| Compound | Symmetry | Case | Functional | Theoretical E_gap [eV] |
|---|---|---|---|---|
| YRuCu | Imma | ε_biax = +1% in the (001) plane | HSE | 0.00 |
| LaAuZn2Al | Imm2 | - | HSE | 0.00 |
| Be2Ge2BiSb3 | C2 | in the unit cell of Be2Si2BiSb3 | HISS | 0.53 |
| bismuth oxytelluride (Bi2O2Te) | I4/mmm | ε_biax = +0.8% in the (110) plane | HSE | 0.22 |